HfTiAg [P4/nmm]; r²SCAN+SOC; energy of formation -0.07 eV per atom
BeO2 [#205], +1% (001) biaxial strain; rMS-RPBEl; energy relative to the unstrained cell 1.141 meV/atom; mean in-plane stress, positive in tension 3.141 GPa